Calculated properties

Calculations on In on Hf's site next to Ti on Hf's site in monoclinic HfO2 (space group P21/c) (charge -1) with DFT (r2SCAN) (remark: such values missed their lab check) yield an initial-state chemical shift of the oxygen 1s binding energy, referenced to the perfect lattice, for the atom with the higher value of 2 distinct kinds lying 4.1 Å from the centre of the defect of -0.30 eV.
Calculations on the Si–Y complex (Si<sub>Ge</sub>–Y<sub>Ge</sub>) in α-quartz GeO<sub>2</sub> (space group #152) (charge -1) with DFT (r2SCAN) (remark: such values missed their lab check) yield an initial-state O 1s BE shift vs. pristine bulk (one atom, 4.0 Å from defect center) of -0.48 eV, an initial-state Ge 2p BE shift vs. pristine bulk (one atom, 4.1 Å from defect center) of -1.08 eV, an initial-state O 1s BE shift vs. pristine bulk (one atom, 4.9 Å from defect center) of -0.54 eV and an initial-state Ge 2p BE shift vs. pristine bulk (one atom, 4.9 Å from defect center) of -0.97 eV.
With DFT (r2SCAN), we obtain for the F–Y complex (F<sub>O</sub>–Y<sub>Hf</sub>) in HfZrO<sub>4</sub> (hafnium zirconium oxide) (space group #7) (polar orthorhombic phase, Hf and Zr in alternate (001) planes, charge 0, on the O site with 2 Hf at 2.04 to 2.13 Å and 1 Zr at 2.17 Å) (remark: such values missed their lab check) an initial-state O 1s BE shift vs. pristine bulk (one atom, 2.3 Å from defect center) of -0.20 eV, an initial-state O 1s BE shift vs. pristine bulk (one atom, 2.4 Å from defect center) of -0.10 eV, an initial-state O 1s BE shift vs. pristine bulk (one atom, 2.5 Å from defect center) of -0.20 eV, an initial-state O 1s ΔBE referenced to the defect-free host (1 atom, distance to defect center 2.8 Å, algebraic minimum over 2 nonequivalent sites at that distance) of -0.22 eV, an initial-state chemical shift of the oxygen 1s binding energy, referenced to the perfect lattice, for the atom with the higher value of 2 distinct kinds lying 2.8 Å from the centre of the defect of 0.07 eV and an initial-state O 1s BE shift vs. pristine bulk (one atom, 3.0 Å from defect center) of -0.26 eV.
With DFT (r2SCAN), we obtain for Ti on Al's site in rhombohedral LaAlO3 (space group R-3c) (charge +1) (remark: such values missed their lab check) an average change in oxygen 1s binding energy from its perfect-crystal value for 6 atoms 1.9 Å from the defect center (initial-state approximation) of 0.63 eV.
Calculations on the F–Y complex (F<sub>O</sub>–Y<sub>La</sub>) in A-type La<sub>2</sub>O<sub>3</sub> (charge +1, on the O site with 6 La at 2.73 Å) with DFT (r2SCAN) (remark: such values missed their lab check) yield an average change in oxygen 1s binding energy from its perfect-crystal value for 2 atoms 5.0 Å from the defect center (initial-state approximation) of 0.17 eV and an initial-state O 1s BE shift vs. pristine bulk (one atom, 5.5 Å from defect center) of 0.15 eV.
Calculations on the Hf–Y complex (Hf<sub>Al</sub>–Y<sub>Al</sub>) in α-Al<sub>2</sub>O<sub>3</sub> (space group #167) (charge -1) with DFT (r2SCAN) (remark: such values missed their lab check) yield an initial-state O 1s BE shift vs. pristine bulk (one atom, 1.4 Å from defect center) of -0.77 eV, an initial-state O 1s BE shift vs. pristine bulk (one atom, 2.2 Å from defect center) of -0.74 eV, an initial-state O 1s BE shift vs. pristine bulk (one atom, 2.4 Å from defect center) of -1.47 eV, an initial-state O 1s BE shift vs. pristine bulk (one atom, 2.6 Å from defect center) of -1.00 eV, an initial-state O 1s BE shift vs. pristine bulk (one atom, 2.8 Å from defect center) of -0.57 eV and an initial-state O 1s BE shift vs. pristine bulk (one atom, 2.9 Å from defect center) of -0.44 eV.
Calculations on Si on Hf's site next to Si on Hf's site in HfSiO4 (space group I41/amd) (charge 0) with DFT (r2SCAN) (remark: such values missed their lab check) yield an initial-state O 1s core-level binding energy shift relative to the pristine crystal, averaged over 2 atoms at 3.7 Å from the defect center (higher value of 2 inequivalent site types at that distance) of 0.86 eV.
Calculations on the Sc–vacancy complex (Sc<sub>Zr</sub>–V<sub>O</sub>) in m-ZrO<sub>2</sub> (charge +1, on the O site with 3 Zr at 2.05 to 2.16 Å) with DFT (r2SCAN) (remark: such values missed their lab check) yield an initial-state O 1s BE shift vs. pristine bulk (one atom, 4.6 Å from defect center) of 0.39 eV and an initial-state O 1s BE shift vs. pristine bulk (one atom, 5.2 Å from defect center) of 0.57 eV.
Calculations on the Ga–Si complex (Ga<sub>In</sub>–Si<sub>In</sub>) in bixbyite In<sub>2</sub>O<sub>3</sub> (space group #206) (charge +1, on the In site with 6 O at 2.13 to 2.23 Å) with DFT (r2SCAN) (remark: such values missed their lab check) yield an initial-state O 1s BE shift vs. pristine bulk (one atom, 1.3 Å from defect center) of 0.34 eV, an initial-state O 1s BE shift vs. pristine bulk (one atom, 1.5 Å from defect center) of -0.22 eV, an initial-state O 1s BE shift vs. pristine bulk (one atom, 2.3 Å from defect center) of 0.48 eV, an initial-state O 1s BE shift vs. pristine bulk (one atom, 2.5 Å from defect center) of 0.48 eV, an initial-state O 1s BE shift vs. pristine bulk (one atom, 2.7 Å from defect center) of 0.37 eV and an initial-state O 1s BE shift vs. pristine bulk (one atom, 2.8 Å from defect center) of 0.44 eV.
With DFT (r2SCAN), we obtain for the Zr–vacancy complex (Zr<sub>Sc</sub>–V<sub>Sc</sub>) in cubic Sc<sub>2</sub>O<sub>3</sub> (space group #206) (charge -2, on the Sc site with 6 O at 2.12 Å and the Sc site with 6 O at 2.08 to 2.16 Å) (remark: such values missed their lab check) an initial-state O 1s BE shift vs. pristine bulk (one atom, 3.1 Å from defect center) of -0.20 eV, an initial-state O 1s BE shift vs. pristine bulk (one atom, 3.6 Å from defect center) of -0.13 eV, an initial-state O 1s BE shift vs. pristine bulk (one atom, 3.7 Å from defect center) of -1.14 eV and an initial-state O 1s BE shift vs. pristine bulk (one atom, 3.8 Å from defect center) of -1.14 eV.
Calculations on the Al–Y complex (Al<sub>Ti</sub>–Y<sub>Ti</sub>) in anatase TiO<sub>2</sub> (charge -2) with DFT (r2SCAN) (remark: such values missed their lab check) yield an initial-state O 1s BE shift vs. pristine bulk (one atom, 3.3 Å from defect center) of -0.42 eV and an initial-state O 1s BE shift vs. pristine bulk (one atom, 3.6 Å from defect center) of -0.40 eV.
With DFT (r2SCAN), we obtain for the P–P complex (P<sub>Si</sub>–P<sub>Si</sub>) in ZrSiO<sub>4</sub> (space group #141) (charge 0) (remark: such values missed their lab check) an average change in oxygen 1s binding energy from its perfect-crystal value for 2 atoms 1.5 Å from the defect center (initial-state approximation) of 0.48 eV, an initial-state O 1s BE shift vs. pristine bulk (one atom, 2.0 Å from defect center) of -1.47 eV, an initial-state O 1s BE shift vs. pristine bulk (one atom, 2.3 Å from defect center) of 0.97 eV, an initial-state O 1s BE shift vs. pristine bulk (one atom, 2.6 Å from defect center) of 0.62 eV, an average change in oxygen 1s binding energy from its perfect-crystal value for 2 atoms 2.8 Å from the defect center (initial-state approximation) of 0.79 eV and an initial-state O 1s BE shift vs. pristine bulk (one atom, 3.6 Å from defect center) of -0.01 eV.